isolated Pt adatom on strained Ag(111) (in-plane ε_xx = ε_yy = −1.5%) by r2SCAN+rVV10 (remark: this method missed its lab check on metal adatoms) → adsorption energy from the free atom (negative if bound) -3.996 eV
a single Mg adatom on Re(0001) by RPBE (remark: the same calculation in r2SCAN+rVV10 missed its lab check on metal adatoms) → adsorption energy from the free atom (negative if bound) -1.871 eV
a single Ni adatom on Pt(111) under 1.5% of biaxial tension by RPBE (remark: the same calculation in r2SCAN+rVV10 missed its lab check on metal adatoms; the program warned about an electronic state) → adsorption energy from the free atom (negative if bound) -3.452 eV
a single Ti adatom on monolayer WSe2 by HSE06+D3(BJ)//r2SCAN+rVV10 (remark: the same calculation in r2SCAN+rVV10 missed its lab check on metal adatoms) → adsorption energy from the free atom (negative if bound) -1.546 eV
single W atom adsorbed on the Cu(110) surface at a biaxial tensile strain of 3% by r2SCAN+rVV10 (remark: this method missed its lab check on metal adatoms; the adatom is metastable, as it's lower once it enters or rearranges the surface; functionals disagree on its spin) → adsorption energy from the free atom (negative if bound) -4.124 eV
single Sb adatom on one-layer MoTe2 by rev-vdW-DF2 (remark: not checked against measurements) → adsorption energy from the free atom (negative if bound) -0.574 eV
a single Cr adatom on monolayer 1T-SnS2 by r2SCAN+rVV10 (remark: this method missed its lab check on metal adatoms) → adsorption energy from the free atom (negative if bound) -3.204 eV
a single P adatom on bare RuAl(110) by rev-vdW-DF2 (remark: not checked against measurements) → adsorption energy from the free atom (negative if bound) -5.444 eV